{"formula": "PtNiSi2", "sg": "No. 31", "case": "(100) surface, 7.0 Å thick layer", "xc": "r2SCAN+rVV10", "calculated bandgap energy [eV]": 0.00}
{"formula": "Cu2S", "case": "(001) surface slab, about 8 Å thick, with lithium in place of the outermost copper", "xc": "DFT-HSE06", "calculated bandgap energy [eV]": 1.59}
{"formula": "ordered LiZnSb0.25P0.75", "sg": "No. 215", "xc": "HSE06@PBE", "calculated bandgap energy [eV]": 1.07}
{"formula": "HfTi4N5", "sg": "Immm", "xc": "WC", "calculated bandgap energy [eV]": 0.00}
{"formula": "ordered Hf0.5Ti0.5O2", "sg": "No. 119", "case": "(100) surface, 3.9 Å thick layer", "xc": "DFT-HSE06", "calculated bandgap energy [eV]": 5.39, "experiment": "Hf0.5Ti0.5O2 (orthorhombic, Pbcn): optical gap 3.42 eV (film, as deposited, indirect allowed transition, XPS Hf:Ti 0.48:0.52, optical absorption)"}
{"formula": "Ni2Al5", "sg": "No. 12", "case": "(100) surface, 4.4 Å thick layer", "xc": "DFT (LDA)", "calculated bandgap energy [eV]": 0.00}
{"formula": "In5GaSe6", "case": "two-dimensional crystal", "xc": "MS2", "calculated bandgap energy [eV]": 1.80}
{"formula": "SnS2", "sg": "Fd-3m", "xc": "HSE06@PBE", "calculated bandgap energy [eV]": 1.97, "experiment": "SnS2 (P-3m1): band gap 2.2 eV (298 K, direct)"}